Simulation summary

HfHgSe2 (P3m1); DFT (PBEsol); heat of formation -0.9 eV atom⁻¹
ZnCdHg2SeS2Te (Pm); DFT (r2SCAN); heat of formation -0.5 eV atom⁻¹
Mg2ZnCd3Se4Te2 (Cm); DFT (r2SCAN); heat of formation -0.9 eV atom⁻¹
AgAlSeTe (I2_12_12_1); DFT (r2SCAN); heat of formation -0.6 eV atom⁻¹
Hf6NbCr2In3 (Cmmm); vdW-DF-C09 (remark: doubtful: it includes the strain energy of another functional's geometry); heat of formation -0.1 eV atom⁻¹
Pb2ZnI6 (P-31m); r²SCAN+rVV10 (remark: doubtful: it includes the strain energy of another functional's geometry); heat of formation -0.9 eV atom⁻¹
Pb3Hf2ZrO9 (P3m1); hybrid DFT (HSE06); heat of formation -2.6 eV atom⁻¹
Li2KInCl6 (R-3); DFT (r2SCAN); heat of formation -1.9 eV atom⁻¹
BaZnTiSe4 (P4/nbm); DFT (PBEsol); heat of formation -1.2 eV atom⁻¹
Ti3ZnAl2 (Cmmm); TM; heat of formation -0.4 eV atom⁻¹
V10InGa (C2/m); SG4; heat of formation 0.0 eV atom⁻¹
CuInSn (R-3m); WC (remark: doubtful: it includes the strain energy of another functional's geometry); heat of formation 0.0 eV atom⁻¹
InAl4P5 (R3m); r²SCAN+SOC; heat of formation -0.7 eV atom⁻¹
Zr6IrPd (I4/mmm); DFT (r2SCAN); heat of formation -0.4 eV atom⁻¹
Ga6AlAs7 (R3m); PET-MAD-S 1.6 (machine-learned potential); heat of formation -0.5 eV atom⁻¹
HgSc2SeTe3 (P1); r²SCAN+D3(BJ)-ATM+SOC; heat of formation -1.0 eV atom⁻¹
Al2TeSBr2 (P-1); SCAN+rVV10; heat of formation -1.1 eV atom⁻¹
ZrTi3Mo6Cr2 (R3m); DFT (PBEsol); heat of formation 0.0 eV atom⁻¹
CaYNO (P4/mmm); WC; heat of formation -2.4 eV atom⁻¹
TiNiCu2 (P4/nmm); DFT (PBEsol); heat of formation -0.2 eV atom⁻¹
CuHg2GaTe4 (I-42m); r²SCAN+D3(BJ)-ATM; heat of formation -0.2 eV atom⁻¹
Hf2IrCo3 (R-3m); DFT (LDA) (remark: doubtful: it includes the strain energy of another functional's geometry); heat of formation -0.5 eV atom⁻¹
SrMgCd2Zn2 (P-3m1); optB88-vdW; heat of formation -0.2 eV atom⁻¹
Hf4ZnGaC2 (P-6m2); WC; heat of formation -0.7 eV atom⁻¹
Co2InB2 (Cmmm); PET-OMat-S (machine-learned potential); heat of formation -0.1 eV atom⁻¹
InGaAl2Sb4 (P-42m); DFT (LDA) (remark: doubtful: it includes the strain energy of another functional's geometry); heat of formation -0.1 eV atom⁻¹
Cu2ZnGeSe2STe (P1); PET-MAD-S 1.6 (machine-learned potential); heat of formation -0.4 eV atom⁻¹
C2H3AuClN (P21/m); BEEF-vdW (remark: doubtful: it relaxed to a cell whose proportions differ from the given one's by over 8%); heat of formation -0.1 eV atom⁻¹
titanium mononitride (P-6m2); RPA@PBEsol (remark: doubtful: it includes the strain energy of another functional's geometry); heat of formation -1.4 eV atom⁻¹; vs experiment: TiN (face-centred cubic, Fm-3m): formation enthalpy -80.5 kcal/mol
Lu2PdAg (P4/mmm); DFT (PBEsol); heat of formation -0.6 eV atom⁻¹
TaRh (Cmcm); BEEF-vdW; heat of formation -0.4 eV atom⁻¹
Ta3NbPt (Cm); DFT (r2SCAN); heat of formation -0.3 eV atom⁻¹